[rev-vdW-DF2] reaction AlCpI2* → AlCpI* + I* on Al-terminated Ni2Al3(10-11): transition-state Al–I bond length for the bond being broken = 2.99 Å, magnitude of the imaginary frequency at the transition state in the rigid-slab approximation = 16 cm⁻¹, transition-state net Bader charge of the adsorbate = -2.34 e, ZPVE correction to the forward barrier height = -0.03 eV
[rev-vdW-DF2] the reaction Al(CH3)I* → Al(CH3)* + I* on Al/Cu-terminated θ-CuAl2(101): transition-state Al–I bond length for the bond being broken = 3.31 Å, magnitude of the imaginary frequency at the transition state in the rigid-slab approximation = 41 cm⁻¹, transition-state net Bader charge of the adsorbate = 0.05 e, ZPVE correction to the forward barrier height = -0.01 eV